DFT results

According to PBEsol+SOC, a (100) slab of MnSiSr (P4/nmm, No. 129) (film thickness 3.9 Å) has a surface energy σ of 1.23 J/m2. At the r²SCAN level, a (010) slab of ordered Ba0.5Sr0.5Ge (Pmc21, No. 26) (film thickness 12.5 Å) shows a surface energy σ of 0.71 J/m2.